* non-crystalline SiO2 carrying 4.1 fluorine atoms per nm² of surface, C atom (in C3H6O; bonded to 3 H and C; C-C 1.51 Å) of reacted acetone (inserted into a surface Si-O bond), coverage 0.69 × 10¹⁴ cm⁻²: HSE06 ΔSCF on r2SCAN+rVV10 geometries (remark: its lab check passed, but had no case like this; one small patch, and a learned potential made the glass; the surface is metastable, as it has a lower form; other products may be lower) C 1s binding energy (referenced to the vacuum level of the adsorbate-free surface, calibrated to one measured line) 290.48 eV